DFT results

[r2SCAN+rVV10] SrLaSe₃ (P2₁/c), (100) surface: γ_surf = 0.50 J/m2